Computed values

We ran r²SCAN on AgBi2RhO6 (space group R3) (at 300 K) and found that its 50% quantile of the κL-weighted phonon frequency distribution for a 100 nm grain size is 52 cm^-1 and its 90% quantile of the κL-weighted phonon frequency distribution for a 100 nm grain size is 229 cm^-1. When Ba2VN3 (space group Cmce, no. 64) (at 600 K) is calculated with r²SCAN, the 50% quantile of the κL-weighted phonon frequency distribution for a 100 nm grain size is 78 cm^-1 and the 90% quantile of the κL-weighted phonon frequency distribution for a 100 nm grain size is 480 cm^-1. When BaCu2O4 (space group I4_1/a, no. 88) (at 300 K) is calculated with r²SCAN, the 50% quantile of the κL-weighted phonon frequency distribution for a 100 nm grain size is 66 cm^-1 and the 90% quantile of the κL-weighted phonon frequency distribution for a 100 nm grain size is 204 cm^-1. We ran r²SCAN on Be3P2 (space group P4_2/nmc, no. 137) (at 300 K) and found that its 50% quantile of the κL-weighted phonon frequency distribution for a 100 nm grain size is 135 cm^-1 and its 90% quantile of the κL-weighted phonon frequency distribution for a 100 nm grain size is 228 cm^-1. We ran r²SCAN+rVV10 on BiSiTe3 (space group R-3, no. 148) (at 600 K) and found that its 50% quantile of the κL-weighted phonon frequency distribution for a 100 nm grain size is 28 cm^-1 and its 90% quantile of the κL-weighted phonon frequency distribution for a 100 nm grain size is 68 cm^-1. We ran r²SCAN on half-Heusler HfPdSn (at 300 K) and found that its 50% quantile of the κL-weighted phonon frequency distribution for a 100 nm grain size is 87 cm^-1 and its 90% quantile of the κL-weighted phonon frequency distribution for a 100 nm grain size is 144 cm^-1. When AgF3 (space group Pnma, no. 62) (at 300 K) is calculated with r²SCAN, the 50% quantile of the κL-weighted phonon frequency distribution for a 100 nm grain size is 88 cm^-1 and the 90% quantile of the κL-weighted phonon frequency distribution for a 100 nm grain size is 449 cm^-1. We ran r²SCAN+U on NiPt(BO3)2 (space group R-3, no. 148) (at 600 K) and found that its 50% quantile of the κL-weighted phonon frequency distribution for a 100 nm grain size is 112 cm^-1 and its 90% quantile of the κL-weighted phonon frequency distribution for a 100 nm grain size is 263 cm^-1. When SnB2O3F2 (space group P31m, no. 157) (at 300 K) is calculated with r²SCAN+rVV10, the 50% quantile of the κL-weighted phonon frequency distribution for a 100 nm grain size is 123 cm^-1 and the 90% quantile of the κL-weighted phonon frequency distribution for a 100 nm grain size is 609 cm^-1. We ran r²SCAN on MgSn2O3 (space group Pnma, no. 62) (at 600 K) and found that its 50% quantile of the κL-weighted phonon frequency distribution for a 100 nm grain size is 62 cm^-1 and its 90% quantile of the κL-weighted phonon frequency distribution for a 100 nm grain size is 153 cm^-1. When Ba3Nb2VO9 (space group P-3m1, no. 164) (at 300 K) is calculated with r²SCAN+U, the 50% quantile of the κL-weighted phonon frequency distribution for a 100 nm grain size is 99 cm^-1 and the 90% quantile of the κL-weighted phonon frequency distribution for a 100 nm grain size is 321 cm^-1. We ran r²SCAN+rVV10 on AlSe (space group P63mc) (at 300 K) and found that its 50% quantile of the κL-weighted phonon frequency distribution for a 100 nm grain size is 86 cm^-1 and its 90% quantile of the κL-weighted phonon frequency distribution for a 100 nm grain size is 121 cm^-1.